NiFe4S4 (Cmcm) by r2SCAN+rVV10 -> net magnetization 0.4 μB per atom